[r2SCAN+rVV10] InSe(0001) [P-6m2] on a hexagonal CaAgP(10-10) substrate: work of separation = 0.601 J/m², shortest distance across = 2.62 Å, interface dipole = 0.432 eV
[DFT (r2SCAN)] PdSc gate on amorphous SiO2 (remark: a learned potential made the glass): effective work function = 3.47 eV, work function of the parted electrode = 3.09 eV, unrelaxed work of separation = 2.42 J/m²
[r2SCAN+rVV10] bcc Li(100) on an A15 Cr3Si(110) substrate, coincidence cell 3: work of separation = 2.32 J/m², shortest distance across = 2.51 Å, contact potential = -1.24 eV
[r2SCAN+rVV10] tetragonal BaO2(110) on an orthorhombic RuSb2(010) substrate: work of separation = 0.354 J/m², shortest distance across = 3.40 Å, interface dipole = -1.47 eV